{"formula": "reaction Ir(hfac)(CO)2(g) + 5/3 O3(g) → Ir(s) + 5/2 CF2O(g) + 2 CO2(g) + 5/2 CO(g) + HF(g)", "case": "hfac: hexafluoroacetylacetonate", "xc": "RPBE//rev-vdW-DF2", "remark": "this method missed its lab check, putting depositions too far uphill", "electronic reaction energy [eV]": -11.54, "reaction free energy with each gas at 1 bar (200 °C) [eV]": -15.70, "reaction free energy with each gas at 1 bar (300 °C) [eV]": -16.51, "reaction free energy with each gas at 1 bar (400 °C) [eV]": -17.32}